According to rev-vdW-DF2, NbCl<sub>4</sub> on the Si-terminated (10-12) surface of NbSi<sub>2</sub> has a minimum adsorbate–surface Nb–Si distance of 2.54 Å, a shortest adsorbate-surface Nb-Nb bond length of 3.07 Å, a minimum adsorbate–surface Cl–Si distance of 2.23 Å, a minimum adsorbate–surface Cl–Nb distance of 2.61 Å and a max. Nb-Cl bond length (adsorbate) of 2.80 Å.